First-principles data

r2SCAN run on MoSi2 in I4/mmm, K on Si's site (remark: not checked against measurements; may not be converged with the cell's size) finished: solution energy (against bulk K and bulk Si) = 6.57 eV
PBEsol on rescaled RPBE geometries run on Fe in Im-3m, Cl trapped at a vacancy, ferromagnetic, Cl next to 14 Fe, including the vacancy's formation, Cl taken from Cl2 gas (remark: not checked against measurements) finished: solution energy (without zero-point energy) = 2.32 eV, solution energy (with zero-point energy from RPBE) = 2.32 eV